Calculations on CuLiS₈Zr₄ in I4̄m2, #119 with RPBE yield a density of states within about 0.4 eV of the Fermi level of 0.383 states/eV per atom.